Calculated properties

Calculations on triclinic V2NiO6 with r2SCAN+U, with HSE06's ε∞ yield a static dielectric constant of 15.
When Ga2CoO4 (Fd-3m) is measured, the static permittivity is 9.2 (spinel). With r2SCAN+U, with HSE06's ε∞, we obtain for spinel Ga2CoO4 a static dielectric constant of 10.